Q: What does mBEEF give for the (001) face of Hf2Sn (No. 139) (4.8 Å thick)?
A: The density of states within about 0.2 eV of the Fermi level is 1.373 states/eV per atom.

Task: estimate the HISS result for TaCoNiAl (No. 216).
Answer: density of states within about 0.2 eV of the Fermi level 0.699 states/eV per atom and mean Fermi velocity 3.263 10⁵ m/s

Q: What does HSE06 give for a (0001) film of Ir (about 13 Å thick, with Pt for the outermost Ir)?
A: The density of states within about 0.2 eV of the Fermi level is 0.937 states/eV per atom.

Task: estimate the PBEsol result for Nb3PdS6 (No. 148).
Answer: density of states within about 0.2 eV of the Fermi level 0.688 states/eV per atom, shear modulus (Hill average) 38.08 GPa, Young's modulus (Hill average) 99.18 GPa, elastic constant C11 163.7 GPa, elastic constant C12 61.39 GPa and elastic constant C13 50.84 GPa

Q: What does HSEsol+SOC give for the (100) face of Mg8Bi (No. 139) (9.7 Å thick)?
A: The density of states within about 0.2 eV of the Fermi level is 0.393 states/eV per atom.

Q: What does HSE06 give for the (100) face of YZn2Ga2 (No. 139) (6.1 Å thick) (remark: doubtful)?
A: The density of states within about 0.2 eV of the Fermi level is 0.427 states/eV per atom.

Q: What does HSE03 give for the (010) face of Au3In2Sn (No. 11) (3.8 Å thick) (remark: doubtful)?
A: The density of states within about 0.2 eV of the Fermi level is 0.439 states/eV per atom.

Task: estimate the LDA result for a (11-20)-oriented film of Ni2Ga2Al (thickness: approx. 8 Å, indexing: ordered cell, substitution: Sn for outermost Al).
Answer: density of states within about 0.2 eV of the Fermi level 0.419 states/eV per atom